Computed values

At the r2SCAN+rVV10 level, GeS2 (space group P42/nmc) shows a computed Kane energy of the transition across the least direct gap of 1.47 eV.